First-principles data

Sr₂CdP₂ in Cmc2₁ by HSE -> calculated energy gap 1.7 eV
epsilon-Ti₂N in P4₂/mnm by r2SCAN+DMFT at 600 K with no U on the anions -> ∫σ_DMFT(ω)dω/∫σ_band(ω)dω for ħω below 0.5 eV 93 %, visible light transmittance of a 10 nm film (DMFT) 25 %, DMFT-calculated solar-weighted absorptance of the optically smooth metal 47 %, absorption coefficient at a wavelength of 633 nm from dynamical mean-field theory 58.3 per μm, DMFT-calculated reflectivity R at λ = 633 nm 51 %, Eg from paramagnetic DMFT optics 0.0 eV
Ir₂ZrSi in Cmcm, (112) face by r²SCAN -> E_surf 2.0 J/m^2
HfSnO₄ in Pmma, (100) face by r²SCAN -> ionization potential (IP) 7.6 eV
sulvanite Cu₃NbTe₄ by r2SCAN's bands fitted to HSE06's (with spin-orbit coupling) -> HSE06+SOC band gap of the bands used 1.46 eV
PaHfCo₂ in P2₁/m, (112̄) face, no spin by r²SCAN -> E_surf 1.7 J/m^2
Ca₃RhC₄ in C2/m, wavelength: 1240, thickness: 10 by r²SCAN -> b* color value (+ yellow, − blue) -2, chroma C* 3, flat-surface solar absorptance 69 %, visible light transmission (VLT) at 10 nm film thickness 53 %, photon-energy span of the hyperbolic band 0.00 eV, reflectance difference between polarizations at 1240 nm 34 points
Mg₃In₂Se₆ in R3 by r2SCAN+rVV10 with the gap of HSE06, with independent particles -> n_max at 1550 nm 2.35